First-principles data

We ran PBEsol on Ag randomly substituted for Al in scandium trialuminide (space group Pm3̄m, #221) (defect-to-lattice-site ratio 5.8:100, corresponding to 8% of the aluminum positions) and found that its shortest Ag–Ag distance is 2.91 Å, its shortest Ag–Sc distance is 2.89 Å, its shortest Ag–Al distance is 2.80 Å, its shortest Sc–Sc distance is 3.91 Å, its shortest Sc–Al distance is 2.80 Å and its shortest Al–Al distance is 2.81 Å.
When Ag randomly substituted for Ir in iridium (space group Fm3̄m, #225) (concentration of 5.8 per 100 host sites) is calculated with PBEsol, the shortest Ag–Ag distance is 2.67 Å, the shortest Ag–Ir distance is 2.70 Å and the shortest Ir–Ir distance is 2.63 Å.